Calculations on a N_i center in ZnGaInO4 (P2/m, #10) (ordered cation arrangement, most stable geometry at each charge q) with DD-r2SCAN (remark: the supercell may bias an open shell's anisotropy; not checked against measurements) yield a lowest principal value of the elastic dipole (positive if it expands the crystal) (charge 0) of 8.9 eV, a middle principal value of the elastic dipole (positive if it expands the crystal) (charge 0) of 9.0 eV and a highest principal value of the elastic dipole (positive if it expands the crystal) (charge 0) of 21.3 eV.